Computed values

## Ti3AlC [Cmcm], (010) surface, ending in half a plane of Al over 2 Ti
DFT-r2SCAN results
surface energy: 2.11 J/m2

## Ti<sub>5</sub>Se<sub>4</sub> [#87], (3 1 0) surface, Se termination above Ti, Se and Ti
DFT-r2SCAN results
surface energy: 0.66 J/m2

## MgRhTeO<sub>6</sub> [#163], (10-12) surface, 2 O termination above 2 O and RhTe
DFT-r2SCAN results
surface energy: 0.98 J/m2

## HfW<sub>2</sub>O<sub>8</sub> [#164], (0001) surface, O termination above W
r2SCAN+rVV10 results
surface energy: 0.29 J/m2

## Sc<sub>6</sub>S<sub>5</sub> [#12], (0 0 1) surface, a half layer of S termination above 3 Sc
DFT-r2SCAN results
surface energy: 1.30 J/m2

## Na(H<sub>3</sub>PO<sub>4</sub>)(H<sub>2</sub>PO<sub>4</sub>) [#14], (0 0 1) surface, H (out of HO<sub>2</sub>) termination above O (out of PO), H, O, P (out of PO), 2 O (out of HO<sub>2</sub>) and HO<sub>2</sub>
DFT-r2SCAN results
surface energy: 0.30 J/m2

## Y<sub>2</sub>AlGe<sub>3</sub> [#62], (1 0 0) surface, a half layer of Y termination above a half layer of Ge, a half layer of Y and Ge
DFT-r2SCAN results
surface energy: 0.94 J/m2

## CuAl<sub>3</sub>As<sub>2</sub>Se<sub>2</sub> [#115], (0 0 1) surface, a half layer of Cu termination above Se
DFT-r2SCAN results
surface energy: 0.32 J/m2

## ZnRuO<sub>4</sub> [#13], (1 1 0) surface, 2 O termination above ZnRu
DFT-r2SCAN results
surface energy: 0.63 J/m2

## SmNiO<sub>3</sub> [#62], (1 0 0) surface, 2 O termination above Sm
DFT-r2SCAN results
surface energy: 1.48 J/m2

## LiNb<sub>10</sub>O<sub>18</sub> [#14], (0 0 1) surface, a half layer of O termination above O, Nb, a half layer of O, Nb, 2 O, Nb, O, O, O, Nb, O, Nb, Li, Nb, O, Nb, O, O, O, Nb, 2 O, Nb and 2 O
DFT-r2SCAN results
surface energy: 1.31 J/m2

## AgPd(SO4)2 [C2/m], (100) surface, ending in O over O and S
DFT-r2SCAN results
surface energy: 0.33 J/m2

## α-Ti<sub>2</sub>Se, (0 1 0) surface, Ti termination above TiSe
DFT-r2SCAN results
surface energy: 1.42 J/m2

## NdPdSn [Pnma], (100) surface, ending in Nd over PdSn
DFT-r2SCAN results
surface energy: 1.19 J/m2

## Rb4Au7Sn2 [R-3m], (0001) surface, ending in Rb over Sn
DFT-r2SCAN results
surface energy: 0.27 J/m2

## SrNiIn<sub>4</sub> [#63], (1 0 0) surface, SrNiIn<sub>4</sub> termination above SrNiIn<sub>4</sub>
DFT-r2SCAN results
surface energy: 0.81 J/m2

## Ca2NI [P63/mmc], (10-10) surface, ending in I (out of Ca2I) over 2 Ca (out of Ca2I) and 2 N
DFT-r2SCAN results
surface energy: 0.42 J/m2

## Mn(OH)Cl [#62], (0 0 1) surface, H termination above Cl
r2SCAN+U+rVV10 results
surface energy: 0.23 J/m2

## δ-NiIn [#221], (1 1 1) surface, a half layer of Ni termination above In
DFT-r2SCAN results
surface energy: 1.20 J/m2

## melilite-type Y<sub>2</sub>Be<sub>2</sub>GeO<sub>7</sub>, (1 0 0) surface, O termination above Y
DFT-r2SCAN results
surface energy: 1.30 J/m2

## BaPtGa<sub>2</sub> [#63], (1 0 0) surface, BaPtGa<sub>2</sub> termination above BaPtGa<sub>2</sub>
DFT-r2SCAN results
surface energy: 0.98 J/m2

## BaHfS<sub>3</sub> [#62], (1 0 0) surface, 2 S termination above Ba
DFT-r2SCAN results
surface energy: 0.64 J/m2

## Nb3Au2 [I4/mmm], (103) surface, ending in half a plane of Nb over Nb and Au
DFT-r2SCAN results
surface energy: 2.08 J/m2

## ZnTi<sub>3</sub>N<sub>2</sub> [#194], (10-10) surface, 0.5 Zn (out of ZnTi) termination above Ti (out of TiN), N (out of TiN), Zn<sub>0.5</sub>Ti (out of ZnTi) and TiN
DFT-r2SCAN results
surface energy: 1.71 J/m2

## L21 Ni<sub>2</sub>TaAl, (1 1 0) surface, Ni<sub>2</sub>TaAl termination above Ni<sub>2</sub>TaAl
DFT-r2SCAN results
surface energy: 2.20 J/m2

## La5Au2 [C2/c], (100) surface, ending in half a plane of La over La and Au
DFT-r2SCAN results
surface energy: 0.90 J/m2

## HfS<sub>3</sub> [#63], (1 3 0) surface, S termination above S (out of HfS), Hf (out of HfS), S and S
r2SCAN+rVV10 results
surface energy: 0.41 J/m2

## MoFeSr2O6 [Fm-3m, cubic], (111) surface plane, terminated by a half-occupied layer of Fe, with SrO3 beneath
DFT-r2SCAN results
surface energy: 1.19 J/m2

## LaPdAs [#194], (10-10) surface, a half layer of La termination above PdAs
DFT-r2SCAN results
surface energy: 1.43 J/m2

## Mn2Ni4GaAl [P4/mmm], (001) surface, ending in half a plane of MnGa over 2 Ni
DFT-r2SCAN results
surface energy: 2.18 J/m2

## LuNiGa<sub>4</sub> [#63], (1 0 0) surface, LuNiGa<sub>4</sub> termination above LuNiGa<sub>4</sub>
DFT-r2SCAN results
surface energy: 1.23 J/m2

## Y<sub>6</sub>Bi<sub>5</sub>Se [#12], (1 0 -1) surface, Y<sub>6</sub>Bi<sub>5</sub>Se termination above Y<sub>6</sub>Bi<sub>5</sub>Se
r2SCAN+rVV10 results
surface energy: 0.66 J/m2